Crystal; Symmetry; Theory; Remark; Energy of mixing from Ba2Zn2PSbO and Ba2Zn2PBiO in the Cm structure [meV/atom]
Ba4Zn4P2BiSbO2; No. 1; DFT-LDA; doubtful: it includes the strain energy of another functional's geometry; 0.561